First-principles data

Crystal  Case  Functional  Remark  Result
the gas-phase protolysis Ir(CH3O)F5 + CH3OH → Ir(CH3O)2F4 + HF  -  r2SCAN-D4//ωB97X-D3(BJ)  the same calculation in ωB97M-V missed its lab check on transition metals' reaction enthalpies; strong spin-orbit coupling is left out  ΔrH(298 K) -48.6 kJ mol⁻¹
gas-phase ligand exchange Ti(CH3)Cl3 + Al(N(CH3)2)3 → Ti(N(CH3)2)Cl3 + Al(N(CH3)2)2(CH3)  -  PBE0-D3(BJ)//ωB97X-D3(BJ)  not checked against measurements  ΔrH(298 K) -50.5 kJ mol⁻¹
protolysis of Rh(EtCp)(CO)2 with HCOOH in the gas phase, yielding Rh(HCOO)(CO)2 + EtCpH  EtCpH: 1-ethylcyclopentadiene  r2SCAN-D4//ωB97X-D3(BJ)  the same calculation in ωB97M-V missed its lab check on transition metals' reaction enthalpies  ΔrH(298 K) 63.9 kJ mol⁻¹
gas-phase ligand-exchange reaction MoH2(O)Cl2 + BH3 → MoH3(O)Cl + BH2Cl  -  r2SCAN-D4//ωB97X-D3(BJ)  not checked against measurements  ΔrH(298 K) -4.8 kJ mol⁻¹
gas-phase ligand-exchange reaction PtF6 + In(CH3)3 → Pt(CH3)F5 + In(CH3)2F  -  PW6B95-D3(BJ)//ωB97X-D3(BJ)  not checked against measurements; a species has a lower, rearranged form; strong spin-orbit coupling is left out; a species is a high-lying triplet, not what would really form  ΔrH(298 K) -227.5 kJ mol⁻¹
gas-phase conversion of Nb(OH)2Cl3 to Nb(OH)3Cl2 via protonolysis by H2O with release of HCl  -  ωB97M-V//ωB97X-D3(BJ)  this method missed its lab check on transition metals' reaction enthalpies  ΔrH(298 K) -1.1 kJ mol⁻¹; ΔG_rxn (100 °C, 1 bar) -3.5 kJ mol⁻¹; ΔG_rxn (200 °C, 1 bar) -4.5 kJ mol⁻¹; ΔG_rxn (300 °C, 1 bar) -5.6 kJ mol⁻¹; ΔG_rxn (400 °C, 1 bar) -6.8 kJ mol⁻¹
gas-phase oxidative addition Rh(MeCp) + HBr → RhH(MeCp)Br  -  ωB97M-V//ωB97X-D3(BJ)  this method missed its lab check on transition metals' reaction enthalpies  ΔrH(298 K) -206.8 kJ mol⁻¹; ΔG_rxn (100 °C, 1 bar) -149.0 kJ mol⁻¹; ΔG_rxn (200 °C, 1 bar) -133.0 kJ mol⁻¹; ΔG_rxn (300 °C, 1 bar) -116.9 kJ mol⁻¹; ΔG_rxn (400 °C, 1 bar) -100.9 kJ mol⁻¹
the gas-phase reaction Al(CH3CH(CH3)O)(CH3)2 + Si(OH)2(OSiH3)2 → Al(OSi(OH)(OSiH3)2)(CH3)2 + CH3CH(CH3)OH  second reactant: a molecular model of a geminal silanol; surface modeled: silica  PW6B95-D3(BJ)//ωB97X-D3(BJ)  not checked against measurements; the pair has a much lower bound form, so the molecule may stay on the site instead; the new group bends back onto the metal, which a surface may not allow  ΔrH(298 K) -44.5 kJ mol⁻¹